Simulation summary

At the harmonic transition-state theory on optB88-vdW//rev-vdW-DF2 level, the reaction MoH2Cp2* + O* → MoH2(Cp)* + cyclo[CH(O)CHCHCHCH]* on Mo(111) (remark: the same calculation in rev-vdW-DF2 missed its lab check on barriers; the barrier may be far too high, as the path may not begin at the reactant's lowest pose; DFT didn't follow the whole path) shows a 300 °C reverse rate constant per site at unit coverages, log10(k/s⁻¹) of 2.9.
According to DFT-HSE06, S on C's site next to interstitial F in 4H-SiC (P63mc) (in its lowest form at each charge) (remark: a charge isn't stable at this strain; not checked against measurements) has a Fermi level above E_V at which the stable charge state changes between 0 and -1, with -2% biaxial strain in the (001) plane of 3.040 eV.
At the r²SCAN+rVV10 level, Nb_4 cluster on the hydroxylated (1̄11) surface of monoclinic HfO₂ with 2.3 nm⁻² terminal OH and 2.3 nm⁻² bridging OH (lowest-energy non-flat-lying structure) shows a minimum intra-cluster Nb-Nb bond length of 2.48 angstrom, a closest contact with a surface O atom of 2.11 angstrom, a q_B(cluster) of 1.07 e, a total Hirshfeld spin moment of the cluster of 0.2 Bohr magnetons and a metal–support adhesion energy of the whole cluster, with the free cluster held in its adsorbed shape (positive if bound) of 6.17 eV.
At the LAK ΔSCF on r²SCAN geometries level, an In atom (neighbours O at 2.03, 2.15, 2.19 and 2.25 Å; H at 1.78 Å; nearest metal Zn at 3.00 Å; 1.78 Å from the defect) at an O vacancy holding two H (charge 0; as two H on metals; the missing O was bonded to 1 In, 1 Ga and 2 Zn; nearest metals Ga at 1.8 Å, Zn at 2.1 Å, In at 2.4 Å, Zn at 2.6 Å and Ga at 3.3 Å) in amorphous phase of In-Ga-Zn-O with 1:1:4 cation stoichiometry (remark: not checked against measurements; a learned potential made the glass) shows an In 3d binding energy relative to the average for indium in the defect-free film of 0.12 eV.
At the DFT-HSE06 level, Mg on Si's site next to interstitial Li in alpha-quartz SiO2 (P3221) (in its lowest form at each charge) (remark: the supercell may bias an open shell's anisotropy; not checked against measurements) shows a Fermi level above E_V at which the stable charge state changes between 0 and -1, for a hydrostatic volume change of -1.5% of 2.000 eV, a Fermi level above E_V at which the stable charge state changes between 0 and -1, for a hydrostatic volume change of +1.5% of 2.000 eV, a Fermi level above E_V at which the stable charge state changes between 0 and -1, with -2% biaxial strain in the (001) plane of 2.025 eV, a Fermi level above E_V at which the stable charge state changes between 0 and -1, with +2% biaxial strain in the (001) plane of 2.000 eV, a (0/-1) charge transition level above the VBM at -1% strain under uniaxial stress along [100], most favorable defect orientation of 2.001 eV and a (0/-1) charge transition level above the VBM at +1% strain under uniaxial stress along [100], most favorable defect orientation of 1.988 eV.
According to DFT-HSE06, the Hᵢ–W_{Hf} complex in ordered Hf₀.₅Zr₀.₅O₂ (Pc) (polar orthorhombic phase, Hf and Zr in alternate (001) planes, charge 0, spin 1/2, about C1 symmetry, nucleus: O with 1 W at 2.05 Å, 1 H at 2.06 Å, 1 Hf at 2.09 Å and 1 Zr at 2.21 Å, 2.05 Å from the atom with the most spin) has a smallest-magnitude principal value of the ¹⁷O hyperfine tensor of 7.99 MHz, a ¹⁷O HFC principal value A_ii (second largest in magnitude) of -9.68 MHz, a principal component of A(¹⁷O) with the largest absolute value of 10.9 MHz and a core contribution to the ¹⁷O Fermi contact term of 2.78 MHz.
At the DFT-HSE06 level, an oxygen vacancy close to the interface between amorphous Al₂O₃ and (2̄01) β-Ga₂O₃ (site 6.0 Å inside β-Ga₂O₃, measured from interface 1, coordinated by 4 Ga) (remark: one site in one model; this method missed its lab check; includes rebonding) shows a ΔQ between the relaxed geometries of charge states +2 and 0 of 12.2 amu^½ Å.
At the LAK on r²SCAN geometries level, an O atom (bonded to 4 Zn; 2.80 Å from the defect) at an O vacancy holding one H (charge +1; as H on metal; the missing O was bonded to 1 In and 3 Zn; nearest metals Zn at 1.8 Å, Zn at 2.0 Å, In at 2.4 Å, Zn at 2.5 Å and Zn at 3.0 Å) in indium zinc oxide (amorphous, 1 In per 3 Zn) (remark: such values missed their lab check; a learned potential made the glass; the sign means little, as η is near 1) shows a ¹⁷O C_Q of 1.33 MHz.
According to RPBE//rev-vdW-DF2, the surface reaction SiCl₂F_ads → SiClF_ads + Cl_ads on C54-type TiSi₂(131) terminated by both Si and Ti atoms (axis convention a < b < c) (remark: not checked against measurements) has a reaction energy E_rxn, non-interacting separate adsorbates of -0.80 eV.
At the PBEsol on rescaled r²SCAN geometries level, a free-standing 0.32 nm thick (11-20) film of Pd2Si (P-62m) (5 atomic layers, unlike faces with the top one Pd-terminated and cut 0.44 Å above the next Pd layer, 300 K, current along [0001]) (remark: not checked against measurements) shows a Sharvin conductance per width G_Sh/W at a Fermi-level offset of +0.1 eV of 1.56 G₀/nm and a Sharvin conductance per width G_Sh/W at a Fermi-level offset of +0.2 eV of 2.15 G₀/nm.
According to PBEsol on HSE06 geometries, the F_{O}–C_{Al} complex in corundum (Al₂O₃) (charge +3, spin 1/2, about C1 symmetry, nucleus: Al with 5 O at 1.80 to 1.92 Å, 1.9 Å from the atom with the most spin) (remark: the isotropic part lacks core polarization) has an isotropic hyperfine parameter a for ²⁷Al of -14.2 MHz and a ²⁷Al dipolar hyperfine coupling b (A_∥ = a_iso + 2b) of 0.84 MHz.
According to transition-state theory with Eckart tunneling on PW6B95-D3(BJ)//ωB97X-D3(BJ), the gas-phase protolysis Rh(C2H4)2(acac) + HBr → Rh(C2H4)2Br + Hacac (Hacac: acetylacetone (enol), acac: acetylacetonate) (remark: the same calculation in ωB97M-V missed its lab check on rates) has a log10 of the bimolecular rate constant in cm³/(molecule·s) at 100 °C (high-pressure limit) of -15.9, a log10 of the bimolecular rate constant in cm³/(molecule·s) at 200 °C (high-pressure limit) of -15.4, a log10 of the bimolecular rate constant in cm³/(molecule·s) at 300 °C (high-pressure limit) of -15.0 and a log10 of the bimolecular rate constant in cm³/(molecule·s) at 400 °C (high-pressure limit) of -14.7.
According to TASK, oxygen vacancy near the HfO₂/GaN(0001) interface (3.0 Å into amorphous HfO₂ from interface 1 (Ga face, (0001), of GaN), site bonded to 3 Hf) (remark: one site in one model; one charge is only metastable; the glass itself may hold the carrier; includes a wider rearrangement of the stack; the defect moves or rebonds away from this site; the same calculation in HSE06 missed its lab check) has an ε(+1/0) − E_VBM, GaN of 3.70 eV.
According to LDA on r²SCAN+rVV10 geometries, a wurtzite Al₀.₇₅Y₀.₂₅N(0001) film sandwiched between N-terminated HfN(111) electrodes under short-circuit conditions (idealized single-domain stack with sharp interfaces, film of 8 cation planes with minority cations ordered in zigzag chains, its in-plane lattice imposed on HfN (NaCl prototype)) (remark: not checked against measurements; an electrode reconstructed) has an out-of-plane electric field E_z inside the film (negative if antiparallel to P) of -4.0 MV/cm.
At the ωB97X-V level, gaseous Ni(NH2)2Cl2 (remark: spin-contaminated; a species has a lower, rearranged form) shows a dipole moment of 0.00 D.
According to r²SCAN+rVV10//rev-vdW-DF2, the reaction SiH2N(CH3)2* → SiHN(CH3)2* + H* on Co/Si-terminated CoSi2(110) (remark: the same calculation in rev-vdW-DF2 missed its lab check) has a transition-state energy relative to the adsorbed reactant of 0.08 eV.
At the DFT-r2SCAN level, a Si dangling bond with C, C, N back bonds plus an extra Cl, near the interface of nitrided SiO₂ and 4H-SiC(112̄0) (0.7 Å deep in the 4H-SiC, measured from interface 1) (remark: one site in one model; the site was built around H, so may be tight; a lower structure may be missing; includes a wider rearrangement of the stack; not checked against measurements) shows a binding energy of Cl relative to a free Cl atom (positive if bound), charge state 0 before and after binding of 4.66 eV, a Cl binding energy E_B w.r.t. the free atom in the p-type limit (E_F at the VBM of 4H-SiC, positive means bound) of 3.75 eV, a BE w.r.t. free Cl atom (positive = bound, midgap E_F in 4H-SiC) of 4.66 eV and an E_b vs. free Cl atom (E_F = E_c of 4H-SiC, > 0 if bound) of 4.43 eV.
At the r²SCAN with semicore states level, the 108 O atoms in Ga₂O₃ (amorphous) (pristine structure from quench run 7) (remark: such values missed their lab check; a learned potential made the glass) shows a mean absolute ¹⁷O quadrupolar coupling constant C_Q over all sites of 5.29 MHz, an average magnitude of C_Q(¹⁷O) for the 99 O atoms bonded to 3 metals of 5.48 MHz and an average magnitude of C_Q(¹⁷O) for the 7 O atoms bonded to 4 metals of 2.55 MHz.
At the DFT-HSE06 level, wurtzite GaN with Be on 16.7% of the cation sites and Hf on 16.7% of the cation sites (stress-free, one quasi-random Ga32Be8Hf8N48 cell) (remark: not checked against measurements) shows an a-axis lattice parameter of 3.210 angstrom and a unit-cell dimension along the c axis of 5.074 angstrom.
According to rev-vdW-DF2, a 6-atom Mn cluster on monolayer 1T-HfS2 (unreacted with the surface) (remark: the same calculation in r2SCAN+rVV10 missed its lab check; the flat form isn't level) has an E_upright/heaped − E_flat of -0.40 eV.
According to harmonic transition-state theory on optB88-vdW//rev-vdW-DF2, the reaction AlH(CH3)2* → Al(CH3)2* + H* on Al-terminated γ-TiAl(110) precovered with 17.5 Al per nm² (lateral cell area: 1.37 nm²) (remark: the same calculation in rev-vdW-DF2 missed its lab check on clean surfaces' barriers; an adsorbed state may be short-lived) has a 200 °C forward rate constant, log10(k/s⁻¹) of 8.5, a 300 °C forward rate constant, log10(k/s⁻¹) of 9.4, a 400 °C forward rate constant, log10(k/s⁻¹) of 10.1 and a 300 °C reverse rate constant per site at unit coverages, log10(k/s⁻¹) of 11.4.
At the LC-ωPBE-D3(BJ)/SMD//B3LYP-D4 level, the reaction of H₃PO₄ with Si(OSiH₃)₂(OCH₃)–OSiH₃ (model compound for SiO₂) that cleaves the Si–O linkage in aqueous solution (microsolvated by 3 additional waters, etchant at 1 mol L⁻¹, second alternative to the lowest-energy path found, associative mechanism) (remark: this method missed its lab check) shows an overall free-energy barrier ΔG‡ (25 °C, largest climb from the reactants or any earlier minimum) of 72.1 kJ mol⁻¹.
At the DFT-r2SCAN level, N_O near the a-Al₂O₃/bixbyite In₂O₃(001) interface (7.2 Å from interface 1, on the bixbyite In₂O₃ side) (remark: one site in one model; the defect moves or rebonds away from this site; an unsure charge correction; the same calculation in HSE06 missed its lab check) shows a +4/+2 thermodynamic transition level with respect to the VBM of bixbyite In₂O₃ of 0.55 eV.
According to DFT-r2SCAN, vacancy-assisted Sc migration in Os (P6₃/mmc) (on the Os sublattice, in a pair with one Os vacancy) (remark: not checked against measurements) has a migration barrier within the (001) plane of 3.14 eV, an upper bound on the barrier to 3D long-range migration, E_m of 3.24 eV, a highest saddle-point energy for solute jumps, relative to the most stable solute–vacancy pair of 1.11 eV and an E_b(solute–vacancy), with E_b > 0 for attraction of 0.39 eV.
At the HSE06 (relaxed in HSE06) level, an interstitial N₂ molecule in amorphous In-Ga-Zn oxide (In:Ga:Zn = 3:2:1) (void-adjacent site where it sits as molecular N₂ in charge state 0, neither N bonded to a metal, E_F at the CBM, relative to N₂ gas) (remark: a learned potential made the glass; not checked against measurements; without dispersion; one site in one model; includes a lasting rearrangement of the glass) shows a formation energy at charge 0 of 1.61 eV.
At the DFT-r2SCAN level, interstitial Zn near the interface of amorphous SiO2 on amorphous InGaZnO4 (model 2) (0.7 Å into the amorphous SiO2 from interface 1, bonded to 4 O at charge +2, bonded to 4 O at charge 0, Fermi level at the VBM of amorphous InGaZnO4, against hcp Zn) (remark: one site in one model; includes a wider rearrangement of the stack; not converged with the cell's size; not checked against measurements) shows a formation energy of the defect with charge q = +2 of -3.16 eV.
At the ωB97M-V/SMD//B3LYP-D4 with 12 explicit outer waters level, the aqueous equilibrium [TeO(OH)2(H2O)2] + C2H4O2 ⇌ [Te(C2H3O2)(OH)3(H2O)2] (ligand, in any protonation state: acetate) (remark: not checked against measurements, and ωB97M-V/SMD's mean absolute error on binding constants is 2.5 log units) shows a log K at 25 °C of 2.9 and a Δ_rG° at 25 °C of -16.4 kJ mol⁻¹.
At the r²SCAN+rVV10 level, an F atom (bonded to W; one of 5 alike) of intact adsorbed WF6 on bare Ge(100) in the p(2×2) buckled-dimer reconstruction (areal coverage of 0.78 per square nanometer) (remark: partly dissociated, with a bond stretched by over 18%) shows an internuclear distance of the fluorine-tungsten bond of 1.87 angstrom and a z coordinate relative to the highest non-hydrogen atom of the slab without adsorbate of 1.9 angstrom.
According to ωB97X-D3(BJ), the product complex of the gas-phase abstraction Ir(EtCp)(CO)2 + O → Ir(cyclo[C(CHCH3)CHCHCHCH])(CO)2 + OH (triplet multiplicity) has a length of the C–H bond that is cleaved in the reaction of 4.32 angstrom, a C–H Mayer BO (bond cleaved in the reaction) of 0.00, a distance between the O and H atoms that become bonded in the reaction of 0.97 angstrom and an O–H Mayer BO (bond made in the reaction) of 0.97.
According to PW6B95-D3(BJ)//ωB97X-D3(BJ), the gas-phase protolysis Al(CH3)2Cl + CH3CH2OH → Al(CH3CH2O)(CH3)2 + HCl has a reaction enthalpy ΔH_r (298 K) of 29.4 kJ mol⁻¹.
At the LAK on r²SCAN geometries level, Ge (Fd-3m) doped with 0.781 at.% substitutional Be (3.4×10²⁰ cm⁻³) (neutral dopants arranged periodically, fixed undoped r2SCAN cell, without spin-orbit interaction, E_c evaluated at L) (remark: the same calculation in HSE06 missed its lab check) shows a theoretical Δ(E_C − E_V) of the pristine host with the same density p of jellium-compensated holes of 0.003 eV, an optical bandgap increase of the undoped host with as many holes in a homogeneous neutralizing background of 0.581 eV, a hole optical effective mass (undoped host, same hole concentration, jellium background) of 0.297 m_e and an unscreened plasma energy of the undoped host at the same hole concentration with a jellium background of 1.78 eV.
According to TASK, a Ga dangling bond with three N back-bonds plus an added Cl atom near the interface between SiO₂ and the polar faces of GaN (at a depth of 0.6 Å in GaN, measured from interface 1 between its Ga face (0001) and SiO₂) (remark: one site in one model; one charge is only metastable; a lower structure may be missing; the passivant also bonds to other atoms; the passivant doesn't stay bonded at the defect; the defect moves or rebonds away from this site; the same calculation in HSE06 missed its lab check) has an ε(+2/0) − E_VBM, GaN of -0.81 eV and an ε(+1/0) − E_VBM, GaN of -0.74 eV.